First-principles data

Pd2CeCaAs2 (space group Pmma, No. 51), -2.4% [001] uniaxial strain by PBEsol → V/N 20.2 Å^3/atom
InCaAsS (space group R3m, No. 160) by PET-MAD-S 1.6 (machine-learned potential) → V/N 30.0 Å^3/atom